Computed values

monoclinic ordered In$_2$Se$_{2.5}$S$_{0.5}$ (C2/m)
functional: r2SCAN+rVV10
imaginary part of the interband dielectric function at 0.5 eV: 0.77
imaginary part of the interband dielectric function at 0.75 eV: 1.5
imaginary part of the interband dielectric function at 1 eV: 2.1
imaginary part of the interband dielectric function at 1.25 eV: 3.2
imaginary part of the interband dielectric function at 1.5 eV: 3.3
imaginary part of the interband dielectric function at 2 eV: 2.8

monoclinic intermetallic Sr$_3$Ni$_4$Ga$_2$ (C2/m)
functional: DFT-r2SCAN
imaginary part of the interband dielectric function at 3 eV: 7.6
imaginary part of the interband dielectric function at 5 eV: 3.7

orthorhombic intermetallic IrCuIn$_2$ (Amm2)
functional: DFT-r2SCAN
imaginary part of the interband dielectric function at 3 eV: 14
imaginary part of the interband dielectric function at 5 eV: 10

rhombohedral ordered YSb$_{0.5}$P$_{0.5}$ (R-3m)
functional: r2SCAN+rVV10
imaginary part of the interband dielectric function at 0.5 eV: 4.0
imaginary part of the interband dielectric function at 0.75 eV: 6.8
imaginary part of the interband dielectric function at 1 eV: 10
imaginary part of the interband dielectric function at 1.25 eV: 12
imaginary part of the interband dielectric function at 1.5 eV: 12
imaginary part of the interband dielectric function at 2 eV: 9.4

tetragonal intermetallic Pd$_2$TiIn (P4/mmm)
functional: DFT-r2SCAN
imaginary part of the interband dielectric function at 0.5 eV: 23
imaginary part of the interband dielectric function at 0.75 eV: 29
imaginary part of the interband dielectric function at 1 eV: 31
imaginary part of the interband dielectric function at 1.25 eV: 25
imaginary part of the interband dielectric function at 1.5 eV: 26
imaginary part of the interband dielectric function at 2 eV: 19

cubic intermetallic Zr$_5$Re$_{24}$ (I-43m)
functional: DFT-r2SCAN
imaginary part of the interband dielectric function at 0.5 eV: 86
imaginary part of the interband dielectric function at 0.75 eV: 53
imaginary part of the interband dielectric function at 1 eV: 51
imaginary part of the interband dielectric function at 1.25 eV: 40
imaginary part of the interband dielectric function at 1.5 eV: 35
imaginary part of the interband dielectric function at 2 eV: 40

monoclinic LaSi$_2$ (lanthanum disilicide) (C2/m)
functional: DFT-r2SCAN
imaginary part of the interband dielectric function at 0.5 eV: 57
imaginary part of the interband dielectric function at 0.75 eV: 46
imaginary part of the interband dielectric function at 1 eV: 41
imaginary part of the interband dielectric function at 1.25 eV: 27
imaginary part of the interband dielectric function at 1.5 eV: 20
imaginary part of the interband dielectric function at 2 eV: 15

tetragonal intermetallic Zr$_2$Pd$_3$Zn (P4mm)
functional: DFT-r2SCAN
imaginary part of the interband dielectric function at 0.5 eV: 36
imaginary part of the interband dielectric function at 0.75 eV: 15
imaginary part of the interband dielectric function at 1 eV: 21
imaginary part of the interband dielectric function at 1.25 eV: 18
imaginary part of the interband dielectric function at 1.5 eV: 18
imaginary part of the interband dielectric function at 2 eV: 18

rhombohedral intermetallic YMgPd$_4$Al$_2$ (R-3m)
functional: DFT-r2SCAN
imaginary part of the interband dielectric function at 3 eV: 6.0
imaginary part of the interband dielectric function at 5 eV: 5.3

tetragonal intermetallic Y$_3$MgRu$_2$ (P4/mmm)
functional: DFT-r2SCAN
imaginary part of the interband dielectric function at 3 eV: 11
imaginary part of the interband dielectric function at 5 eV: 7.2

body-centered cubic elemental mercury
functional: DFT-r2SCAN
imaginary part of the interband dielectric function at 3 eV: 20
imaginary part of the interband dielectric function at 5 eV: 2.5

Sr2Pt3AgBi4 (P-4m2)
functional: r2SCAN+rVV10
imaginary part of the interband dielectric function at 0.5 eV: 56
imaginary part of the interband dielectric function at 0.75 eV: 45
imaginary part of the interband dielectric function at 1 eV: 28
imaginary part of the interband dielectric function at 1.25 eV: 22
imaginary part of the interband dielectric function at 1.5 eV: 20
imaginary part of the interband dielectric function at 2 eV: 10

monoclinic AsN$_2$Se$_2$ (C2/m)
functional: r2SCAN+rVV10
imaginary part of the interband dielectric function at 0.5 eV: 0.35
imaginary part of the interband dielectric function at 0.75 eV: 2.6
imaginary part of the interband dielectric function at 1 eV: 2.2
imaginary part of the interband dielectric function at 1.25 eV: 1.8
imaginary part of the interband dielectric function at 1.5 eV: 4.3
imaginary part of the interband dielectric function at 2 eV: 3.5

hexagonal titanium vanadium phosphide (Ti$_3$V$_2$P$_3$) (P6$_3$/mcm)
functional: DFT-r2SCAN
imaginary part of the interband dielectric function at 0.5 eV: 98
imaginary part of the interband dielectric function at 0.75 eV: 55
imaginary part of the interband dielectric function at 1 eV: 43
imaginary part of the interband dielectric function at 1.25 eV: 32
imaginary part of the interband dielectric function at 1.5 eV: 27
imaginary part of the interband dielectric function at 2 eV: 23

hexagonal WB$_4$ (tungsten tetraboride) (P6$_3$/mmc)
functional: DFT-r2SCAN
imaginary part of the interband dielectric function at 0.5 eV: 28
imaginary part of the interband dielectric function at 0.75 eV: 26
imaginary part of the interband dielectric function at 1 eV: 30
imaginary part of the interband dielectric function at 1.25 eV: 28
imaginary part of the interband dielectric function at 1.5 eV: 23
imaginary part of the interband dielectric function at 2 eV: 26

monoclinic intermetallic Sc$_7$Ru$_3$ (C2/m)
functional: DFT-r2SCAN
imaginary part of the interband dielectric function at 3 eV: 17
imaginary part of the interband dielectric function at 5 eV: 8.9